the bcc W(110) / 3.5 B atoms per nm² / bcc W(110) junction, listed from the bottom up, close-packed rows parallel by r2SCAN + Landauer transport (remark: this method missed its lab check on sharp joins of pure metals; an idealized interface) -> specific resistance 0.476 fΩ m², mean electron reflectance 27.6 %, Landauer conductance per unit area 0.5794 ×10¹⁵ S/m²
HF/Pd(111), clean surface, molecular adsorbate, areal density 0.95 nm⁻² by RPA@PBEsol//r2SCAN+rVV10 (remark: not checked against measurements) -> E_ads (negative for stable adsorption) -0.05 eV
bare Cu(111), reaction HfCp(NMe2)3 → Hf(C5H5)(NMe2)2* + NMe2* (HfCp(NMe2)3 = (cyclopentadienyl)tris(dimethylamido)hafnium) at a full inhibitor layer of HCOOH (bound by HCOOH → CHO2* + ½ H2; 6.7 per nm²), 1.48 nm² cell, gas at 10 Pa by transition-state theory on rev-vdW-DF2//r2SCAN+rVV10 (remark: not checked against measurements; a lower path may exist; a surface atom is drawn up, over an unknown barrier; from a constrained structure, not a true saddle; the inhibitors move aside, over an unknown barrier; with estimated vibrations) -> log k (base 10, k in s⁻¹) for the surface reaction from the adsorbed state at 250 °C -9.9
Ir (space group Fm-3m), S at a vacancy trap site by DFT-r2SCAN (remark: not checked against measurements; the small cell strains the interstitial, raising its energy) -> common logarithm of the vacancy content per matrix atom that puts half of the S in S–vacancy complexes at 100 °C -58.4, common logarithm of the vacancy content per matrix atom that puts half of the S in S–vacancy complexes at 400 °C -33.1, common logarithm of the vacancy content per matrix atom that puts half of the S in S–vacancy complexes at 800 °C -21.4
monoclinic HfO₂(-111) hydroxylated to 2.3 bridged and 2.3 terminal OH groups/nm², C atom (bonded to O and Mo, and to O of the surface) of intact adsorbed Mo(CO)6, θ = 0.76 nm⁻² by HSE06 ΔSCF on r2SCAN+rVV10 geometries (remark: not checked against measurements; a bond of the surface opens; less sure, as electrons probably drifted into a level that the hole pulls down) -> core-level C 1s binding-energy shift (relative to C bonded to O and Mo in gaseous hexacarbonylmolybdenum) -1.29 eV
gaseous Ir(acac)(CO), name: (acetylacetonato)(carbonyl)iridium by ωB97M-V//ωB97X-D3(BJ) (remark: not checked against measurements) -> VIE 7.51 eV, AIE 7.34 eV, vertical EA 0.97 eV, adiabatic EA 1.57 eV, VDE (anion) 2.17 eV
bare RuAl (110) substrate, C atom (in CH3Zn; bonded to 3 H and Zn) of reacted ZnMe2 (split into CH3Zn (on Ru) and CH3 (on Al and Ru)), θ = 1.00 nm⁻² by r2SCAN ΔSCF on r2SCAN+rVV10 geometries (remark: not checked against measurements; other products may be lower) -> core-level C 1s binding-energy shift (relative to C bonded to 3 H and Zn in gaseous ZnMe2, after adding the adsorbate-free surface's work function) -1.86 eV, initial-state part of the C 1s shift (relative to C bonded to 3 H and Zn in gaseous ZnMe2, after adding the adsorbate-free surface's work function) 0.50 eV, final-state (screening) part of the C 1s shift (relative to C bonded to 3 H and Zn in gaseous ZnMe2, after adding the adsorbate-free surface's work function) -2.36 eV
(100) HfF₄ surface, reaction Hf(SCH3)2* + F* + CH3SH(g) → Hf(SCH3)3* + HF(g) at a top Hf atom (originally bonded to 6 F), simulation cell with a 1.52 nm² cross-section parallel to the surface by RPBE//r2SCAN+rVV10 (remark: not checked against measurements; a state may be metastable) -> ligand-uptake reaction energy 1.46 eV